DFT-r2SCAN predicts that Zr3IrCoNiAl3 (P-62m) has a calculated density of 7.551 g cm⁻³, an average distance from each atom to its closest neighbor of 2.583 Å, a length of lattice vector a of 7.030 Å and a c of 6.827 Å.